DFT results

Formula  Case  Theory  q_ads (Bader, net) [e]  ΔE_vac on adsorption [eV]
HNMe2 adsorbed on hydroxylated wurtzite ZnO(10-10), with 3.0 terminal OH, 3.0 bridging OH and 3.0 H2O per nm²  intact molecule, surface coverage 0.75 nm^-2  r2SCAN+rVV10  0.10  -0.29